Simulation summary

r2SCAN gives Ar dopant at the fcc-Cu Σ17[001](410) STGB (optimal segregation site, A = 0.79 nm² per solute atom) a d<sub>min</sub>(Ar-Cu) at the Ar solute of 2.75 Å, a net atomic charge of the Ar solute (Bader) of -0.11 e and a Voronoi polyhedral volume of the Ar solute atom of 16.8 Å3.